We ran PBEsol on HSE06 geometries on C(N)–C(N) in aluminium nitride (charge +3, spin 1/2, about Cs symmetry, nucleus: Al with 3 N at 1.81 to 2.19 Å, 2 C at 1.93 to 2.24 Å and 2 Al at 2.61 Å, 2.24 Å from the atom with the most spin) (remark: the isotropic part lacks core polarization) and found that its isotropic hyperfine parameter a for ²⁷Al is 151 MHz and its axial part b of the aluminum-27 hyperfine interaction (A∥ = A_iso + 2b) is 14.2 MHz.
We ran HSE06 ΔSCF on r2SCAN geometries on an O atom (neighbours Zn at 1.86 Å (which has 4 O), In at 2.04 Å (6 O), In at 2.17 Å (5 O); 2.55 Å from the defect) at interstitial H (charge -1; as H on metal; nearest metals In at 1.9 Å, In at 2.0 Å, Zn at 2.8 Å, In at 2.9 Å and Zn at 3.1 Å) in amorphous In-Zn oxide (In:Zn = 1:2) (remark: not checked against measurements; a learned potential made the glass; usually not the lowest form at this charge; without the cell's charged background, about 0.2 eV higher per unit of positive charge) and found that its ΔEB(O 1s) with respect to the pristine-film O average is -0.55 eV.
We ran HSE06 on r2SCAN geometries on a Ga atom (bonded to 4 O; 1.98 Å from the defect) at an O vacancy (charge +2; the missing O was bonded to 2 Ga and 1 Zn; nearest metals Ga at 2.0 Å, Zn at 2.1 Å, Zn at 2.7 Å, Ga at 3.2 Å and Ga at 3.2 Å) in amorphous phase of In-Ga-Zn-O with 2:3:1 cation stoichiometry (remark: such values missed their lab check; a learned potential made the glass; includes a lasting rearrangement of the glass; the sign means little, as η is near 1) and found that its ⁷¹Ga C_Q is -18.4 MHz.
We ran HSE06 on H(i)–Si(Ga) in gallium monophosphide (charge +1, spin 1/2, about C3v symmetry, nucleus: Si with 1 H at 1.63 Å and 3 P at 2.24 Å, part of the defect, 3.25 Å from the atom with the most spin) (remark: this charge is never the stable one) and found that its Voronoi atomic spin population ρ is 0.216 electrons, its s-orbital spin population in the atom's PAW sphere is 0.034 electrons, its atomic p spin population ρp (PAW sphere) is 0.128 electrons and its d-orbital spin population in the atom's PAW sphere is 0.001 electrons.
When Fe(Ga)–Al(Ga) in beta-gallium sesquioxide (charge 0, spin 5/2, on the Ga site with 6 O at a mean 2.00 Å and the Ga site with 6 O at a mean 2.00 Å, about C1 symmetry, nucleus: O with 2 Ga at 1.87 to 2.01 Å, 1 Al at 2.00 Å and 1 Fe at 2.13 Å, 2.13 Å from the atom with the most spin) is calculated with HSE06, the atomic p spin population ρp (PAW sphere) is 0.057 electrons.
We ran HSE06 on substitutional Nb on an Hf site near the amorphous HfO2/amorphous SiO2 interface (0.2 Å from interface 2 in a-HfO2, coordinated by 7 O) (remark: one site in one model; includes a wider rearrangement of the stack; not converged with the cell's size; this method missed its lab check) and found that its U_eff (q = -2) is -0.66 eV and its U_eff (q = -3) is 1.39 eV.
We ran r2SCAN with half a core hole on the O atom (of those within 4 Å) whose 1s level changes most at an O vacancy (charge 0) in a-InZnO (In:Zn = 1:1) (remark: such values missed their lab check; a learned potential made the glass; some sites may ionize in a larger cell; some sites aren't minima in HSE06; some sites include a lasting rearrangement of the glass) and found that its variability (1 SD) of the shift in the intensity-weighted mean energy of the O K-edge absorption across 25 sites is 0.19 eV, its mean O K-edge XAS centroid shift for the 10 sites bonded to 2 In and 2 Zn, relative to the same atom in the defect-free structure is -0.21 eV, its mean O K-edge XAS centroid shift for the 3 sites bonded to 3 In and 1 Zn, relative to the same atom in the defect-free structure is -0.06 eV and its mean O K-edge XAS centroid shift for the 7 sites bonded to 1 In and 3 Zn, relative to the same atom in the defect-free structure is -0.16 eV.
When the dititanium nitride (001) surface in P42/mnm, #136 (anti-rutile-type structure, 18.1 Å slab, relaxed in the 1×1 cell, cut between atomic planes 1.51 Å apart, with Ti and N outermost on both sides) is calculated with r2SCAN (remark: r2SCAN probably overstates the clean faces' magnetism), the workfunction is 3.62 eV.
We ran PBEsol ΔSCF on r2SCAN+rVV10 geometries on a C atom (in C2H3O2; bonded to 2 O and C) of the adsorbed product of the step OH* + AcOH → OAc* + H2O on hydroxylated rutile SnO2(110), with 4.7 terminal OH and 4.7 bridging OH per nm² (coverage 0.78 per nm²) (remark: not checked against measurements; the product may have lower forms) and found that its BE(C 1s) − BE(C 1s, C bonded to 2 O and C in AcOH gas) is -1.45 eV.
We ran transition-state theory on PBEsol on an adsorbed Sn monomer at a type-B step (triangular microfacet) on Ti(0001) (remark: the same calculation in r2SCAN+rVV10 missed its lab check on barriers; the adatom is metastable, as it's lower once it enters or rearranges the surface; the prefactor is assumed, and may be tenfold off; only a scale, as the barrier is under 3 kT) and found that its per-path rate constant for interlayer exchange down the step at 25 °C is 1.1e+11 s⁻¹, its per-path rate constant for interlayer exchange down the step at 100 °C is 1.9e+11 s⁻¹, its per-path rate constant for interlayer exchange down the step at 250 °C is 3.7e+11 s⁻¹ and its per-path rate constant for interlayer exchange down the step at 400 °C is 5.3e+11 s⁻¹.
We ran HSE06 on r2SCAN geometries on an O atom (bonded to 1 In, 1 Ga and 2 Zn; to 1 In and 2 Zn without the defect; 3.92 Å from the defect) at an O vacancy holding one H (charge -1; as H on metal; the missing O was bonded to 1 Ga and 3 Zn; nearest metals Zn at 1.7 Å, Ga at 2.1 Å, Zn at 2.5 Å, Zn at 2.8 Å and In at 2.8 Å) in amorphous phase of In-Ga-Zn-O with 2:1:2 cation stoichiometry (remark: such values missed their lab check; a learned potential made the glass; it may ionize in a larger cell; metals trap two of the electrons, and in HSE06 such forms are almost never as stable as charge +1) and found that its nuclear quadrupole coupling constant C_Q of ¹⁷O is 1.84 MHz.
We ran LC-ωPBE + transition-state theory with a kT/h prefactor on a threefold-coordinated Ge atom with one dangling bond and three O neighbours, near the interface between GeO2 and Ge(110) (2.0 Å into the amorphous GeO2 from interface 2, total charge 0, reaction: Ge• + H2 → Ge-H + H) (remark: one path at one site in one model; not checked against measurements) and found that its base-10 logarithm of the zero-point-corrected forward rate in s⁻¹ at 125 °C is 0.9 and its base-10 logarithm of the zero-point-corrected forward rate in s⁻¹ at 400 °C is 6.0.
When the reaction O-H* + TiF4 → O-TiF3* + HF (first ligand exchange) on hydroxylated (001) surface of anatase TiO2, bearing 4.7 terminal OH groups per square nanometre (1.28 nm² supercell) is calculated with ωB97M-V//r2SCAN+rVV10 (remark: not checked against measurements), the adsorption energy prior to reaction, negative for binding is -1.07 eV, the overall reaction energy, from separated reactants to separated products is -0.30 eV, the energy change from the separated reactants to the separated products, at the energetically preferred site found is -0.33 eV, the reaction energy excluding product desorption (separated reactants to adsorbed products) is -0.63 eV and the E_des of the gaseous product is 0.33 eV.
When the reactant complex of the gas-phase protolysis Ru(MeCp)2 + HCOOH → Ru(HCOO)(MeCp) + MeCpH (singlet; MeCpH: 1-methylcyclopentadiene) is calculated with ωB97X-D3(BJ), the entropy relative to the separated reactants at 298 K and 1 bar is -152.9 J/(mol K) and the sum of Hirshfeld charges on the atoms of the first reactant is 0.06 e.
When a Si atom (in C3H9Si; bonded to 3 C, and to O of the surface) of reacted SiMe3Cl (split into C3H9Si (on O) and Cl (on Zr)) on bare monoclinic ZrO2(001) (coverage 0.93 per nm²) is calculated with PBEsol ΔSCF on r2SCAN+rVV10 geometries (remark: its lab check passed, but had no case like this; the surface is metastable, as it has a lower form; other products may be lower), the binding energy Eb of the silicon 2p3/2 level with respect to the vacuum level of the surface without adsorbates (calibrated to one measured line) is 105.99 eV.
We ran PBEsol ΔSCF on r2SCAN+rVV10 geometries on a Cl atom (bonded to Mo; one of 2 alike) of intact adsorbed MoO2Cl2 on zinc-blende ZnS(110), with one H2S for each top Zn, a third of them split into SH and H (coverage 0.82 per nm²) (remark: its lab check passed, but had no case like this; the surface is metastable, as it has a lower form) and found that its binding energy Eb of the chlorine 2p3/2 level with respect to the vacuum level of the surface without adsorbates (calibrated to one measured line) is 203.53 eV.